DFT results

DFT-r2SCAN gives a neutral Ge vacancy in Zr3GeN2 (P63/mmc) (36-atom cell, from the pure elements) (remark: doubtful) a formation energy of 2.29 eV.

DFT-PBEsol gives neutral Hᵢ in monoclinic Na₂MnSnO₄ (sodium manganese tin oxide) (P2/m) (32-atom supercell, referenced to the pure elements) a formation energy of 1.35 eV.

DFT-r2SCAN gives neutral Cuᵢ in monoclinic Al₂AsGaP₂ (Cm) (36-atom supercell, referenced to the pure elements) (remark: doubtful) a formation energy of 2.21 eV.

SevenNet-0 (machine-learned potential) predicts that neutral Cᵢ in orthorhombic La₃Cu₄P₄ (lanthanum copper phosphide) (Immm) (33-atom supercell, referenced to the pure elements) has a formation energy of 2.70 eV.

SCAN gives a neutral Ba vacancy (site 2 of 2) in Ba3Fe2SnO9 (P4/mmm) (30-atom cell, from the pure elements) (remark: doubtful: it includes the strain energy of another functional's geometry) a formation energy of 9.89 eV.

MACE-MPA-0 (machine-learned potential) predicts that a neutral N interstitial in Zr5N5O2 (C2/m) (36-atom cell, from the pure elements) has a formation energy of 2.46 eV.

DFT-HSE06 predicts that a neutral Zr vacancy in ZrTi3C2S2 (P3m1) (32-atom cell, from the pure elements) (remark: doubtful: it includes the strain energy of another functional's geometry) has a formation energy of 4.69 eV.

r2SCAN+rVV10 predicts that neutral Hᵢ in tetragonal AtNTh (P4/nmm) (24-atom supercell, referenced to the pure elements) (remark: doubtful: it includes the strain energy of another functional's geometry) has a formation energy of 1.94 eV.

DFT-PBEsol gives a neutral Se-on-S antisite (site 2 of 4) in MgZn3S2Se2 (P3m1) (64-atom cell, from the pure elements) a formation energy of 0.26 eV.

DFT-r2SCAN predicts that neutral Va_Ti in tetragonal TiPd₅Sb (titanium palladium antimonide) (P4/mmm) (28-atom supercell, referenced to the pure elements) has a formation energy of 2.40 eV.

DFT-PBEsol gives a neutral Ni vacancy (site 2 of 4) in RhCo2Ni9 (P4/mmm) (48-atom cell, from the pure elements) a formation energy of 1.83 eV.

AM05 predicts that neutral Va_Cd (site 1 of 2) in trigonal MgCd₂Zn₃S₆ (magnesium cadmium zinc sulfide) (P3m1) (48-atom supercell, referenced to the pure elements) (remark: doubtful: it includes the strain energy of another functional's geometry) has a formation energy of 3.67 eV.

TM predicts that neutral Va_K in orthorhombic ordered Cs₀.₇₅K₀.₂₅Cl (Cmmm) (32-atom supercell, referenced to the pure elements) (remark: doubtful: it includes the strain energy of another functional's geometry) has a formation energy of 5.19 eV.

AM05 gives neutral Hᵢ in tetragonal Hf₄PdCu intermetallic (P4/mmm) (54-atom supercell, referenced to the pure elements) (remark: doubtful: it includes the strain energy of another functional's geometry) a formation energy of -0.68 eV.

DFT-PBEsol gives neutral Va_Mn (site 2 of 2) in rhombohedral LaMn₄Se₈ (lanthanum manganese selenide) (R-3m) (26-atom supercell, referenced to the pure elements) a formation energy of 2.09 eV.

optB88-vdW gives neutral Va_W (site 2 of 2) in trigonal NbW₂SnS₈ (niobium tungsten tin sulfide) (P3m1) (36-atom supercell, referenced to the pure elements) (remark: doubtful: it includes the strain energy of another functional's geometry) a formation energy of 5.01 eV.

WC predicts that a neutral Ga-on-Y antisite in Y2Ga3Al3 (Pmmm) (32-atom cell, from the pure elements) (remark: doubtful: it includes the strain energy of another functional's geometry) has a formation energy of 2.96 eV.

DFT-PBEsol gives a neutral Y vacancy in MgYAg6 (C2/m) (32-atom cell, from the pure elements) a formation energy of 2.45 eV.

HSE06+D3(BJ) gives neutral Cuᵢ in paraelectric antimony sulfoiodide (Pnma) (24-atom supercell, referenced to the pure elements) (remark: doubtful: it includes the strain energy of another functional's geometry) a formation energy of 1.27 eV.

TM gives a neutral C vacancy (next to 4 Si) in SnSi4C (Cm) (36-atom cell, from the pure elements) (remark: doubtful: it includes the strain energy of another functional's geometry) a formation energy of 0.24 eV.

DFT-PBEsol gives a neutral O interstitial in LaFe2 (Fd-3m) (24-atom cell, Fe-rich) a formation energy of -2.95 eV.

MACE-MPA-0 (machine-learned potential) gives a neutral Ga-on-Hf antisite (14-fold site) in Hf6CuGa2 (P-62m) (27-atom cell, from the pure elements) a formation energy of -0.28 eV.

DFT-PBEsol predicts that neutral Va_In (12-fold site) in orthorhombic IrIn₃ intermetallic (Cmcm) (24-atom supercell, In-rich conditions) has a formation energy of 1.28 eV.

AM05 gives neutral Va_Pt in orthorhombic Ti₂PtAl₃ intermetallic (Cmmm) (36-atom supercell, referenced to the pure elements) (remark: doubtful: it includes the strain energy of another functional's geometry) a formation energy of 3.93 eV.